[PBEsol] TiPdSi (space group P-6m2): electrical resistivity at 300 K = 28 μΩ-cm
[r2SCAN] Sc3CuIn2Al3 (space group P-62m): electrical resistivity at 300 K = 37 μΩ-cm
[PBEsol] Hf3TaRh2 (space group P4/mmm, No. 123): electrical resistivity at 300 K = 26 μΩ-cm
[r2SCAN] Sc3AuIn2Al3 (space group P-62m, No. 189): electrical resistivity at 300 K = 43 μΩ-cm
[r2SCAN] LaNiGe2Si (space group I4mm): electrical resistivity at 300 K = 14 μΩ-cm
[r2SCAN] SrRuIrAs2 (space group I-4m2), on the lattice of BaRuIrAs2: electrical resistivity at 300 K = 64 μΩ-cm
[r2SCAN] B2 PdLi: electrical resistivity at 300 K = 3 μΩ-cm
[r2SCAN] hexagonal close-packed aluminum: electrical resistivity at 300 K = 2 μΩ-cm [experimental value: Al (Fm-3m): resistivity = 2.65 μΩ cm (bulk metal)]
[PBEsol] Zr4GaSi (space group I422, No. 97): electrical resistivity at 300 K = 26 μΩ-cm
[PBEsol] AgTaWMo (space group Pmmm): electrical resistivity at 300 K = 27 μΩ-cm
[PBEsol] Sc2Si (space group P4/nmm, No. 129): electrical resistivity at 300 K = 60 μΩ-cm
[r2SCAN] RuPdAlGa (space group Pmmm, No. 47), on the lattice of RuPdZnGa: electrical resistivity at 300 K = 7 μΩ-cm
[PBEsol] BaMoRuAs2 (space group I-4m2, No. 119): electrical resistivity at 300 K = 109 μΩ-cm
[r2SCAN] NbIrP (space group P-62m, No. 189), on the lattice of ZrIrP (remark: doubtful): electrical resistivity at 300 K = 223 μΩ-cm
[PBEsol] ZrTa3Si2 (space group Fmm2, No. 42): electrical resistivity at 300 K = 31 μΩ-cm
[PBEsol] HfNiSi2 (space group P4/nmm, No. 129): electrical resistivity at 300 K = 21 μΩ-cm
[r2SCAN] Ta3Mo5 (space group P-4m2, No. 115): electrical resistivity at 300 K = 6 μΩ-cm
[PBEsol] SrCa3Rh (space group Pm-3m, No. 221): electrical resistivity at 300 K = 16 μΩ-cm
[PBEsol] TaNbVSi6 (space group P2, No. 3): electrical resistivity at 300 K = 37 μΩ-cm
[r2SCAN] Ni5InP (space group P4/mmm, No. 123): electrical resistivity at 300 K = 11 μΩ-cm
[r2SCAN] LaAu (space group Cmcm): electrical resistivity at 300 K = 24 μΩ-cm
[r2SCAN] Ca2Li3Ga (space group Cm, No. 8), on the lattice of Ca2Au3Ga: electrical resistivity at 300 K = 93 μΩ-cm
[r2SCAN] Ta2W3V4 (space group P-3m1, No. 164): electrical resistivity at 300 K = 16 μΩ-cm
[PBEsol] lithium superoxide (LiO2) (space group Immm, No. 71): electrical resistivity at 300 K = 53 μΩ-cm